{"compound": "SnCdS₂ (11-20) surface", "space_group": "P6₃mc, No. 186", "system": "slab thickness = 9.9 Å", "method": "HSE06", "surface formation energy [J/m^2]": 0.12}
{"compound": "AgLa₂Si (010) surface", "space_group": "P2₁/m, No. 11", "system": "slab thickness = 4.4 Å", "method": "PBEsol", "surface formation energy [J/m^2]": 0.92}
{"compound": "BiIn3Se6", "space_group": "P21/m", "system": "(010) surface, 4.1 Å film", "method": "LDA", "remark": "doubtful: it includes the strain energy of another functional's geometry", "surface formation energy [J/m^2]": 0.33}
{"compound": "HgCd₄O₅ (100) surface", "space_group": "C2/m, No. 12", "system": "slab thickness = 9.6 Å", "method": "optPBE-vdW", "remark": "doubtful: it includes the strain energy of another functional's geometry", "surface formation energy [J/m^2]": 1.58}
{"compound": "Ag₂GeS₃ (100) surface", "space_group": "Imm2, No. 44", "system": "slab thickness = 3.8 Å", "method": "HSE06", "surface formation energy [J/m^2]": 0.16}
{"compound": "GaTi₅Sb₂ (101) surface", "space_group": "I4/mcm, No. 140", "system": "slab thickness = 11.5 Å", "method": "PET-OMat-S (machine-learned potential)", "surface formation energy [J/m^2]": 1.41}
{"compound": "Pt₂MgCa₂ (100) surface", "space_group": "Immm, No. 71", "system": "slab thickness = 6.4 Å", "method": "PET-OMat-S (machine-learned potential)", "surface formation energy [J/m^2]": 0.92}
{"compound": "Pt₃Rh (100) surface", "space_group": "I4/mmm, No. 139", "system": "slab thickness = 9.7 Å", "method": "OFR2", "remark": "doubtful: it includes the strain energy of another functional's geometry", "surface formation energy [J/m^2]": 2.26}
{"compound": "Ni₂Zr₃Sc₂ (110) surface", "space_group": "C2/m, No. 12", "system": "slab thickness = 9.3 Å", "method": "PET-OMat-S (machine-learned potential)", "surface formation energy [J/m^2]": 1.52}
{"compound": "Ni₆PdCo₃ (010) surface", "space_group": "P2₁/m, No. 11", "system": "slab thickness = 5.2 Å", "method": "HSE06", "remark": "doubtful: it includes the strain energy of another functional's geometry", "surface formation energy [J/m^2]": 1.54}
{"compound": "AlInO₃ (11-20) surface", "space_group": "R3c, No. 161", "system": "slab thickness = 5.1 Å", "method": "HSE06", "surface formation energy [J/m^2]": 1.27}
{"compound": "IrZr₂P (010) surface", "space_group": "P2₁/m, No. 11", "system": "slab thickness = 7.6 Å", "method": "PBEsol", "surface formation energy [J/m^2]": 2.03}
{"compound": "YAgSe2", "space_group": "P-421m", "system": "(001) surface, 12.8 Å film", "method": "LDA", "remark": "doubtful: it includes the strain energy of another functional's geometry", "surface formation energy [J/m^2]": 0.54}
{"compound": "GaCo₂Ir (110) surface", "space_group": "F-43m, No. 216", "system": "slab thickness = 6.2 Å", "method": "vdW-DF", "remark": "doubtful: it includes the strain energy of another functional's geometry", "surface formation energy [J/m^2]": 1.63}
{"compound": "Cu₂Cs₂SSe (010) surface", "space_group": "Amm2, No. 38", "system": "slab thickness = 8.0 Å", "method": "PBEsol", "surface formation energy [J/m^2]": 0.32}
{"compound": "BaLi₂GeO₄ (100) surface", "space_group": "I-42m, No. 121", "system": "slab thickness = 10.8 Å", "method": "rigid-ion Morse (force field)", "surface formation energy [J/m^2]": 0.87}
{"compound": "Cu₃AgNi (11-20) surface", "space_group": "R3m, No. 160", "system": "slab thickness = 7.8 Å", "method": "r2SCAN", "surface formation energy [J/m^2]": 1.47}
{"compound": "AuSb", "space_group": "Pnma", "system": "(001) surface, 11.2 Å film", "method": "PBEsol", "surface formation energy [J/m^2]": 0.52}
{"compound": "Sc₃Mg₅ (100) surface", "space_group": "I4/mmm, No. 139", "system": "slab thickness = 5.0 Å", "method": "MACE-MPA-0 (machine-learned potential)", "surface formation energy [J/m^2]": 0.87}
{"compound": "gallium(III) phosphide (GaP)", "space_group": "P4₂/mnm, No. 136", "system": "(100) slab, slab thickness = 13.3 Å", "method": "r2SCAN", "surface formation energy [J/m^2]": 0.59, "measured": "GaP (F-43m): surface energy = 2.6 J/m² (single crystal, (100) face, indentation bend fracture)"}
{"compound": "Mo₃CsS₃ (10-10) surface", "space_group": "P6₃/m, No. 176", "system": "slab thickness = 8.0 Å", "method": "WC", "remark": "doubtful: it includes the strain energy of another functional's geometry", "surface formation energy [J/m^2]": 0.15}
{"compound": "Nb₆CP₂ (110) surface", "space_group": "C2/m, No. 12", "system": "slab thickness = 9.5 Å", "method": "PBEsol", "surface formation energy [J/m^2]": 2.95}
{"compound": "In₃Ti₃Sc (0001) surface", "space_group": "P6₃/m, No. 176", "system": "slab thickness = 9.4 Å", "method": "r2SCAN+SOC", "remark": "doubtful: it includes the strain energy of another functional's geometry", "surface formation energy [J/m^2]": 1.25}
{"compound": "CoPt2", "space_group": "I4/mmm", "system": "(110) surface, 9.6 Å film", "method": "r2SCAN", "surface formation energy [J/m^2]": 2.24}
{"compound": "MoTiHf₂Si₂ (100) surface", "space_group": "P2₁/m, No. 11", "system": "slab thickness = 13.8 Å", "method": "r2SCAN", "surface formation energy [J/m^2]": 2.62}
{"compound": "NiPuC₂ (010) surface", "space_group": "Amm2, No. 38", "system": "slab thickness = 6.8 Å", "method": "rVV10", "remark": "doubtful: it includes the strain energy of another functional's geometry", "surface formation energy [J/m^2]": 2.13}
{"compound": "VCr7", "space_group": "I4/mmm", "system": "(100) surface, 4.0 Å film", "method": "HSE06", "remark": "doubtful: it includes the strain energy of another functional's geometry", "surface formation energy [J/m^2]": 3.61}
{"compound": "AlPd₂Zr₂Sb (110) surface", "space_group": "I-42d, No. 122", "system": "slab thickness = 6.6 Å", "method": "r2SCAN", "surface formation energy [J/m^2]": 1.79}
{"compound": "Sc2NiIn2Sn4", "space_group": "Cmmm", "system": "(100) surface, 6.3 Å film", "method": "PBEsol", "surface formation energy [J/m^2]": 1.04}
{"compound": "AgPd₂Hf (110) surface", "space_group": "P4/mmm, No. 123", "system": "slab thickness = 12.0 Å", "method": "N12", "remark": "doubtful: it includes the strain energy of another functional's geometry", "surface formation energy [J/m^2]": 1.49}
{"compound": "Ga₂CuHf₂ (100) surface", "space_group": "P4/mbm, No. 127", "system": "slab thickness = 12.7 Å", "method": "BEEF-vdW", "remark": "doubtful: it includes the strain energy of another functional's geometry", "surface formation energy [J/m^2]": 1.82}
{"compound": "Mg2AuAg", "space_group": "Fm-3m", "system": "(110) surface, 9.2 Å film", "method": "PBEsol", "surface formation energy [J/m^2]": 0.99}